| Formula | Symmetry | Case | Theory | Result |
|---|---|---|---|---|
| tetragonal Ca-Fe-Al compound CaFe2Al3 | P4/mmm | +3.38% shear, axes [110] and [001] | r2SCAN | near-Fermi-level density of states (DOS, window half-width ≈ 0.2 eV) 0.498 states/eV per atom; spin polarization near the Fermi level -31.10 %; max. atomic spin moment ms 2.429 Bohr magnetons; strain energy 3.231 meV/atom; τ 2.028 GPa |
| hexagonal La-Pd-Sn compound LaPdSn | P63/mmc | - | TASK | near-Fermi-level density of states (DOS, window half-width ≈ 0.2 eV) 0.527 states/eV per atom |
| tetragonal Ta-Nb-W compound TaNbW3 | I4mm | - | rMS-RPBEl | near-Fermi-level density of states (DOS, window half-width ≈ 0.2 eV) 0.495 states/eV per atom |
| In4N2PAs | Pm | +2.25% shear strain between [010] and [001] | PBEsol | near-Fermi-level density of states (DOS, window half-width ≈ 0.2 eV) 0.159 states/eV per atom; strain energy 1.053 meV/atom; τ 0.670 GPa |
| tetragonal Ti-Au-Zn compound TiAuZn2 | P4/mmm | - | BLYP | near-Fermi-level density of states (DOS, window half-width ≈ 0.2 eV) 1.023 states/eV per atom; mean magnitude of the group velocity on the Fermi surface 3.406 10⁵ m/s |
| Ti2PtCuAl2 | P-6m2 | - | LDA | near-Fermi-level density of states (DOS, window half-width ≈ 0.2 eV) 0.863 states/eV per atom |
| tetragonal PdB (palladium boride) | I41/amd | - | r2SCAN-L | near-Fermi-level density of states (DOS, window half-width ≈ 0.2 eV) 0.248 states/eV per atom |
| Hf3CO2 | Immm | -1% biaxial strain in the (001) plane | r2SCAN | near-Fermi-level density of states (DOS, window half-width ≈ 0.2 eV) 0.263 states/eV per atom; strain energy 3.036 meV/atom; ⟨σ∥⟩ (tension positive) -4.329 GPa |
| orthorhombic Ni6BiSb (nickel bismuth antimonide) | Cmmm | - | N12-SX | near-Fermi-level density of states (DOS, window half-width ≈ 0.2 eV) 0.443 states/eV per atom |
| tetragonal Rh-Ni-Al compound RhNi2Al3 | P4/mmm | - | HSE06 | near-Fermi-level density of states (DOS, window half-width ≈ 0.2 eV) 0.301 states/eV per atom |
| BaSi2 | P6/mmm | - | HSE06 | near-Fermi-level density of states (DOS, window half-width ≈ 0.2 eV) 0.455 states/eV per atom; mean magnitude of the group velocity on the Fermi surface 7.091 10⁵ m/s |
| trigonal Ge5C | P3m1 | - | HSE06 | near-Fermi-level density of states (DOS, window half-width ≈ 0.2 eV) 0.068 states/eV per atom |